First-principles data

Compound; Symmetry; Functional; Result
rhombohedral Rb2U3HfO12; R-3m, rhombohedral; r2SCAN meta-GGA; "hole mass (in the ab plane) 8.1 m_e; hole mass (along c) 0.95 m_e"
triclinic MgGa2Te2Se2; P1, triclinic; r²SCAN+rVV10; "hole mass (at 20° from [01−1]) 0.29 m_e; hole mass (at 2° from a) 1.6 m_e; hole mass (at 16° from the normal to the ac plane) 6.2 m_e"
YSi4B18C; C2/m; r2SCAN meta-GGA; "hole mass (along [101]) 0.62 m_e; hole mass (along b) 1.0 m_e; hole mass (at 23° from c) 1.3 m_e"
triclinic C16H22Cl6F2N2Sn; P-1, triclinic; r²SCAN+rVV10; "hole mass (at 20° from the normal to the bc plane) 5.2 m_e; hole mass (at 15° from [1−10]) 13 m_e"